DFT results

According to derived from r²SCAN and from AFQMC on cohesion (with the RPA's size correction), α-B has a cohesive energy per volume by AFQMC of 0.827 eV/Å³.
At the derived from r²SCAN and from AFQMC on cohesion (with the RPA's size correction) level, CaTiN2 [Pmmn] shows a cohesive energy per volume by AFQMC of 0.413 eV/Å³.
At the derived from r²SCAN and from AFQMC on cohesion (with the RPA's size correction) level, BeO [Fm-3m] shows a cohesive energy per volume by AFQMC of 0.956 eV/Å³.
According to derived from r²SCAN and from AFQMC on cohesion (with the RPA's size correction), CaSiN<sub>2</sub> [Cmce, #64] has a cohesive energy per volume by AFQMC of 0.432 eV/Å³.